Calculated properties

According to r2SCAN, Cu5GaO4 (copper gallium oxide) in P1, triclinic has a largest atom-resolved magnetic moment of 0.58 μB, a μ0M of 0.00 T and an absolute value of the spin polarization at EF of 0.00 %.
According to r2SCAN, Co3Ni2Cu8 in R-3m (remark: the magnetic order is undecided) has a largest atom-resolved magnetic moment of 1.99 μB, a μ0M of 0.56 T, an absolute value of the spin polarization at EF of 57 % and an energy of the lowest non-ferromagnetic order relative to the ferromagnetic state of 1 meV per magnetic atom.
At the r²SCAN+rVV10 level, Sc2SnTe5 (scandium tin telluride) in C2/m, monoclinic shows an E_f of -0.9 eV per atom.
According to HSE06, Li8Mn3Si4O15 in Cm has a computed E_gap of 2.6 eV.